Computed values

We ran HISS on the Cl_O defect in amorphous InGaZnO4 (E_F at CBM, vs. ½Cl2 and ½O2, original O-site coordination: 1 Zn (1.91 Å) + 3 In (2.16, 2.16, 2.29 Å)) (remark: a learned potential made the glass; not checked against measurements; one site in one model) and found that its E_form, charge state +1 is 3.09 eV and its E_form, charge state -1 is 4.33 eV.
We ran rev-vdW-DF2 on cyclo[C(CH2CH3)(O)CCCHCH](ads) on Ru(10-15) (remark: this method missed its lab check) and found that its formation energy taking CH4(g), H2O(g) and H2(g) as reference states is 5.87 eV.
When AlI2 adsorbed on Mo(111) is calculated with RPBE//rev-vdW-DF2 (remark: the same calculation in rev-vdW-DF2 missed its lab check), the E_form (ref. Al(s), HI(g), H2(g)) is -4.47 eV.
We ran optB88-vdW//rev-vdW-DF2 on I-precovered Rh(111) (3.0 I per nm²) with adsorbed CHC (in-plane cell area 1.01 nm²) (remark: the same calculation in rev-vdW-DF2 missed its lab check on clean surfaces) and found that its E_f (vs. CH4(g), H2(g)) is 2.69 eV and its change in adsorption energy relative to the clean surface (positive = weaker binding) is 0.12 eV.